Computed values

Formula  Theory  Remark  Bond dissociation enthalpy at 298 K [kJ/mol]
the gas-phase reaction PCl2(NHMe) → PCl2 + NHMe  CCSD(T)//PBE0-D3(BJ)  not checked against measurements  323.2